Q: What does r2SCAN on HSE06 geometries give for Ag incorporated on the Si sublattice (Ag_Si) in 3C-carborundum (space group F-43m) (3C phase, net charge -2, total spin 1/2, approximate point group C3v)?
A: The spin population summed over all Ag atoms is 0.18 electrons, the spin population summed over all C atoms is 0.76 electrons and the spin population summed over all Si atoms is 0.06 electrons.